* initially bare Ir(111), after adsorbing 23.6 O per nm², reaction O(g) → O(surface), 0.76 nm² cell: RPBE//r2SCAN+rVV10 (remark: r2SCAN+rVV10 missed its lab check; a rebuilt layer, which a real surface needn't reach; r2SCAN+rVV10's magnetism here may be an artefact) mean ΔE$_{rxn}$ from zero up to this coverage -3.52 eV
* vapor-phase conversion of Al(CH$_{3}$)$_{2}$Cl and TiCl$_{4}$ into Al(CH$_{3}$)Cl$_{2}$ and Ti(CH$_{3}$)Cl$_{3}$ by exchange of ligands: ωB97X-D3(BJ) 298 K reaction entropy at 1 bar 9.2 J/(mol K), zero-point vibrational energy contribution to the heat of reaction -0.6 kJ mol⁻¹
* uncoated beta-Mo$_{2}$N(001), ordered monolayer of the phosphonic acid C8H19O3P (R-PO(OH)2 → RPO3H* + ½ H2, R = octyl), areal density 3.69 nm⁻², 2-molecule supercell: rev-vdW-DF2 (remark: r2SCAN+rVV10's magnetism here may be an artefact; protons moved, so the layer isn't quite the equation's product) tail gauche bond count 0 per cell, number of adsorbate–surface bonds averaged over the molecules 3 per molecule, average adsorbate–substrate bond length d(O–Mo) 2.17 Å
* the gas-phase protolysis In(CH3)3 + H2O2 → In(CH3)2(OOH) + CH4: r2SCAN-D4//ωB97X-D3(BJ) ΔH of reaction at 298 K -93.3 kJ mol⁻¹
* lithium- and tantalum-codoped wurtzite AlN, with 12.5% and 12.5% of cation sites occupied, respectively, zero stress, single Al$_{36}$Li$_{6}$Ta$_{6}$N$_{48}$ SQS, homogeneous polarization switching via the nonpolar h-BN-like phase: HSE06 on r2SCAN+rVV10 geometries (remark: not checked against measurements) polarization switching barrier 74.0 meV per formula unit
* a-In–Ga–Zn–O with cation ratio In:Ga:Zn = 5:1:6, In atom (with a share of the trapped electrons; neighbours O at 2.15, 2.17, 2.18, 2.22 and 2.29 Å; nearest metal In at 2.94 Å; 1.89 Å from the defect) at an O vacancy with one H 2.5 Å away (charge -1; as H on metal; the missing O was bonded to 2 In and 2 Zn; the metals nearest to the vacant site are In at 1.6 Å, In at 1.9 Å, In at 2.5 Å, Zn at 2.5 Å and Zn at 2.8 Å): r2SCAN (remark: not checked against measurements; a learned potential made the glass; it may ionize in a larger cell; metals trap two of the electrons, and in HSE06 such forms are almost never as stable as charge +1; includes a lasting rearrangement of the glass; without the cell's charged background, about 0.2 eV higher per unit of positive charge; with the core hole its sign may differ) ΔE$_{B}$(In 1s, initial state) with respect to the pristine-film In average -0.04 eV, In 1s BE shift (initial state only, same atom, defective minus pristine) 0.45 eV
* diamond-cubic Ge (Fd-3m), Ga on Ge's site next to N on Ge's site, at the measured lattice, charge -1, spin 1/2, about C3v symmetry, nucleus: Ge with 4 Ge at 2.45 to 2.46 Å, 9.67 Å from the atom with the most spin, mean of 3 alike: PBEsol on HSE06 geometries (remark: the cell is far too small for this state; sensitive to the k-mesh; rough, as it's sensitive to the k-mesh; the isotropic part lacks core polarization) ⁷³Ge isotropic HF parameter a -8.15 MHz, ⁷³Ge axial hyperfine parameter b (defined by A∥ = a + 2b) -0.16 MHz
* (110) facet of NiF$_{2}$, reaction Ni* + 2 F* + C2H6(g) → Ni vacancy + NiF(C2H5)(g) + HF(g) at a top Ni atom (originally bonded to 5 F), periodic surface cell, 1.20 nm² in area: HSE06-D3(BJ)//r2SCAN+rVV10 (remark: r2SCAN+rVV10 missed its lab check on which materials etch; another spin state is close in energy) energy of the overall reaction per atom removed 6.62 eV
* amorphous In-Ga-Zn oxide (In:Ga:Zn = 2:3:1), H atom (of a hydroxyl; nearest O at 0.980 and 1.90 Å; its O has In at 2.20 Å (which has 6 O), In at 2.24 Å (5 O), In at 2.26 Å (5 O)) at interstitial H (charge +1; as a hydroxyl; nearest metals Zn at 2.5 Å, Ga at 2.6 Å, In at 2.6 Å, In at 2.7 Å and In at 2.7 Å): r2SCAN (remark: such values missed their lab check, which had only other elements; a learned potential made the glass) ²H QCC (C_Q) 0.249 MHz, asymmetry η$_{Q}$ of the quadrupole coupling tensor 0.06
* amorphous ZrO2 on amorphous Al2O3, Zr atom (bonded to 7 O at 1.99 to 2.35 Å; 2.0 Å from the defect's centre; 2.4 Å into the amorphous ZrO2 from the interface) at an O vacancy (charge +2; 4.2 Å into the amorphous ZrO2 from the interface) in a stack: r2SCAN ΔSCF on HSE06 geometries (remark: atoms' shifts narrowly missed their lab check; one small model of the interface; includes a wider rearrangement of the stack; atoms move off their sites) XPS binding-energy shift of Zr 3d from the same atom's defect-free value 0.20 eV
* Al(EtCp)Cl2 adsorbed on Al/Ru-terminated RuAl(110): rev-vdW-DF2 (remark: this method missed its lab check; an adsorbate's ring lies on the surface, and has nearly left its metal) E$_{ad}$ (negative = bound) -3.45 eV, E$_{f}$ (vs. Al(s), CH$_{4}$(g), HCl(g), H$_{2}$(g)) 1.27 eV
* Ni at the Σ7 (321)[-111] symmetric tilt grain boundary in fcc Cu, substituting for Cu, 1.05 solute atoms per nm²: r2SCAN (remark: the solute's site lies off the boundary plane) d$_{min}$(Ni-Cu) 2.47 Å, Q$_{Bader}$ of solute Ni -0.10 e, increase in normal expansion over the pure, solute-free grain boundary -0.01 Å
* 3C-SiC (F-43m), Li on C's site, charge +1, 2 unpaired electrons, Li relaxed off the site, like an interstitial beside a vacancy, no free-carrier scattering, 1e20 defects/cm³: HSE06 (partly with r2SCAN force constants) + T-matrix and Boltzmann transport (remark: the same calculation in r2SCAN missed its lab check on dopants that give free carriers; the defect's scattering is probably a little low; leaves out scattering by the defect's spin or reorientation; may not be converged in the phonon mesh; from a small supercell, whose images affect the defect strongly; rough, as a distortion around the defect is nearly unstable) κ$_{lat}$ at 300 K with the defect modeled as a pure force-constant perturbation 88.8 W/m-K
* Zn at the Σ19 (116)[1-10] symmetric tilt grain boundary in bcc Mo, substituting for Mo, 1.63 solute atoms per nm²: LAK + Landauer transport (remark: the same calculation in r2SCAN missed its lab check on pure metals' clean boundaries; may not be converged) segregation-induced change in GB specific resistance 0.001 fΩ m², RA product 0.898 fΩ m², mean electron reflectance 51.7 %, Landauer conductance divided by cross-sectional area 0.5752 ×10¹⁵ S/m²
* initially bare TiN(100), after adsorbing 8.4 I per nm², reaction 1/2 I2(g) → I(surface), 0.71 nm² cell: r2SCAN+rVV10 (remark: not checked against measurements) mean ΔE$_{rxn}$ from zero up to this coverage -1.35 eV, average ΔE of reaction over the coverage range from 5.6 per nm² to the present coverage -0.39 eV
* the second intermediate in the aqueous cleavage of the Zr-O bond of Zr(OH)3-OZr(OH)3 (a cluster model of ZrO2) by F⁻, 1 further explicit water, etchant at 1 mol/L, a path on which the metal first binds the new group; at this point: with the bond whole and a new group other than water on the metal: ωB97M-V/SMD//B3LYP-D4 Zr-O Wiberg bond order (bond to the leaving group) 0.47, IAO net charge q(Zr) of the central atom 1.82 e, IAO charge q(O) of the leaving atom -0.84 e, Zr–F Wiberg index for the newly created bond 0.64
* gaseous Zr(OMe)4, name: tetramethoxozirconium: CCSD(T)//ωB97X-D3(BJ) (remark: not checked against measurements; the ion is at best metastable) EA_adiab -0.55 eV, VDE of the anion 1.01 eV
* (111)-oriented bixbyite In$_{2}$O$_{3}$ with a hydroxylated surface (bridging OH: 3.4 nm⁻²), band of the Hf-O stretch of OH bonded to Hf and In (mixed with the In-O stretch of OH bonded to Hf and In; one mode per cell) at the reacting site after the step O-H* + HfCl4 → O-HfCl3* + HCl, computational cell 1.8 nm² in area: PBEsol (remark: not checked against measurements; the product may have lower forms) I$_{IR}$ per cell (E ⊥ surface) 1.0 km/mol
* amorphous In-Ga-Zn oxide (In:Ga:Zn = 1:3:2), In atom (neighbours O at 2.07, 2.13, 2.16, 2.17 and 2.22 Å; nearest metal Ga at 2.97 Å; 5.39 Å from the defect) at an O vacancy with one H 3.9 Å away (charge 0; as H on metal; the missing O was bonded to 2 Ga and 1 Zn; the metals nearest to the vacant site are Zn at 1.4 Å, Ga at 1.9 Å, Ga at 2.3 Å, Zn at 3.1 Å and Zn at 3.7 Å): HSE06 on r2SCAN geometries (remark: a learned potential made the glass; this form is never the stable one in HSE06) spin-up minus spin-down s-electron count in the atomic PAW sphere 0.001 electrons, p-orbital spin population in the atom's PAW sphere 0.001 electrons, n$_{d}$↑ − n$_{d}$↓ in the atom's PAW sphere 0.001 electrons
* In-Zn-O in the amorphous phase (In:Zn at. ratio 1:5), In atom (bonded to 4 O; 3.31 Å from the defect) at an O vacancy (charge +2; the missing O was bonded to 2 In and 2 Zn; nearest metals In at 2.2 Å, Zn at 2.2 Å, In at 2.4 Å, Zn at 2.5 Å and Zn at 3.2 Å): LAK on r2SCAN geometries (remark: such values missed their lab check, which had only other elements; a learned potential made the glass; the structure isn't a minimum in HSE06; the sign means little, as η is near 1) C_Q(¹¹⁵In) 172 MHz
* Cu monomer at an A step (square microfacet) on Ag(111): transition-state theory on r2SCAN+rVV10 (remark: this method missed its lab check on barriers) rate constant k(25 °C) per path for terrace hops 8e+10 s⁻¹
* a-In–Ga–Zn–O with cation ratio In:Ga:Zn = 1:2:1, O atom (bonded to 2 Ga and 2 Zn; 2.84 Å from the defect) at an O vacancy holding one H (charge +1; as H on metal; the missing O was bonded to 1 In and 2 Ga; nearest metals Ga at 1.9 Å, In at 2.1 Å, Ga at 2.4 Å, Zn at 2.8 Å and In at 3.6 Å): LAK on r2SCAN geometries (remark: such values missed their lab check; a learned potential made the glass) electric quadrupole coupling constant C_Q of the O-17 nucleus -1.41 MHz
* RuSi (Pm$\bar{3}$m), vacancy-mediated migration of antimony, starting from Sb_Ru + V_Ru, lowest-energy pair with Sb moved to the Si site: optB86b-vdW on r2SCAN geometries (remark: the same calculation in r2SCAN missed its lab check; may not be converged with the cell's size; an upper bound) diffusion activation energy at constant vacancy concentration 2.39 eV
* bare anatase TiO2(101), surface Ti atom (bonded to 5 O, and to F of the adsorbate; 0.7 Å below the adsorbate-free surface's top heavy atom) beside intact adsorbed XeF2, coverage 0.86 per nm²: r2SCAN ΔSCF on r2SCAN+rVV10 geometries (remark: its lab check passed, but had no case like this; at best metastable, as a reacted form is lower; less sure for a transition metal in a compound) Ti 2p3/2 binding energy shift relative to the substrate peak 0.07 eV, initial-state Ti 2p3/2 chemical shift referenced to the substrate signal -0.15 eV, Ti 2p3/2 core-level shift from the substrate line (final-state part only) 0.22 eV